Simulation summary

Calculations on a pair made of a nitrogen-site vacancy and a sulfur dopant on a nitrogen site in c-BN (charge +1, spin 1/2, about Cs symmetry, nucleus: B with 2 N at 1.55 Å, 1 S at 1.87 Å and 1 B at 2.00 Å, 2.66 Å from the atom with the most spin) with r²SCAN on HSE06 geometries (remark: a lower, rearranged state exists; in a test radical the isotropic part was over 25% off the all-electron value) yield an isotropic ¹¹B hyperfine coupling a of 139 MHz and an axial ¹¹B hyperfine coupling b (A∥ = a + 2b) of 12.1 MHz.